Calculated properties

Task: estimate the r2SCAN+rVV10 result for Ni(111)/ZnF₂(110) (remark: this method failed a lab check: a work of adhesion's change between two substrates).
Answer: work of separation (WoS) 0.83 J m⁻², min(W_sep, 2γ_metal) 0.83 J m⁻² and Young contact angle θY 132 degrees

Q: What does r2SCAN+rVV10 with HSE06 band edges give for cubic Hg₃S₂Cl₂(100)/hexagonal BN(0001)?
A: The VBO (Hg₃S₂Cl₂ relative to BN) is 0.14 eV and the CBO (Hg₃S₂Cl₂ relative to BN) is -2.30 eV.

Task: estimate the r2SCAN+rVV10 with HSE06 band edges result for P63/mmc MoS2(0001) on P4/nmm SnO(001).
Answer: VBO (MoS₂ relative to SnO) -1.01 eV and CBO (MoS₂ relative to SnO) 0.19 eV

Task: estimate the r2SCAN with HSE06 band edges result for a Nb₅Si₃ contact to Si(100), with segregated O (remark: this method failed its lab check).
Answer: Schottky barrier height for electrons 0.40 eV and Schottky barrier height for holes 0.72 eV